DFT results

Calculations on epsilon-FeSi [P213] with DFT-PBEsol yield a computed E<sub>gap</sub> (HOMO-LUMO) of 0.145 eV. With DFT-r2SCAN, we obtain for the (111) facet of Ti<sub>3</sub>Ga [No. 221] (13.7 Å film) an E<sub>surf</sub> of 2.01 J/m².